First-principles data

formula, case, theory, length of the new C-Mg bond in the product [Å]
MgCl2(10-14), "ligand transfer Cl* + Al(CH3)3 → CH3* + AlCl(CH3)2, which hands CH3 to a top Mg atom (originally bonded to 5 Cl), 1.56 nm² cell", r2SCAN+rVV10, 2.24